First-principles data

[LAK on r2SCAN geometries] amorphous InGaZnO4 of low density (4.75 g/cm³), O atom (bonded to 2 In and 1 Zn; 3.13 Å from the defect) at an O vacancy holding one H (charge -1; as H on metal; the missing O was bonded to 2 In and 1 Zn; nearest metals In at 1.4 Å, In at 2.4 Å, Zn at 2.6 Å, Ga at 3.1 Å and In at 3.7 Å) (remark: such values missed their lab check; a learned potential made the glass; metals trap two of the electrons, and in HSE06 such forms are almost never as stable as charge +1): ¹⁷O quadrupolar coupling constant C_Q = 3.84 MHz